Calculated properties

| Crystal | Space group | Method | Bulk modulus B [GPa] | measured |
|---|---|---|---|---|
| Ga$_3$Ru$_2$Sr$_2$ | #12 | r2SCAN | 73 | - |
| Ge<sub>2</sub>Mn<sub>2</sub>Tm | I4/mmm, No. 139 | r2SCAN | 87 | - |
| TaSe$_2$ | #6 | r²SCAN+rVV10 | 47 | TaSe2 (phase not stated): bulk modulus = 44 GPa |
| Al$_{10}$Os$_2$Yb | #63 | r2SCAN | 126 | - |
| FeIr2Al3 | P4/mmm | r2SCAN | 234 | - |
| MgAg2Au2 | C2/m | r2SCAN | 110 | - |
| PdMgF$_6$ | #163 | r2SCAN | 50 | - |
| Cs$_3$N$_4$H$_{12}$F$_3$ | #220 | r2SCAN | 24 | - |
| Co$_2$C | #58 | r2SCAN | 246 | - |
| Mo$_2$Sc$_3$Si$_3$ | #193 | r2SCAN | 147 | - |
| La$_2$BaS$_4$ | #122 | r²SCAN+rVV10 | 66 | - |
| AgZn6In | Pmm2 | r2SCAN | 65 | - |
| TlK$_4$I$_5$ | #87 | r²SCAN+rVV10 | 15 | - |
| PtPd$_3$Ge$_4$ | #6 | r2SCAN | 141 | - |
| InPd$_2$Ba$_2$ | #65 | r2SCAN | 42 | - |
| BaSr3Mg4 | P4/mmm | r2SCAN | 19 | - |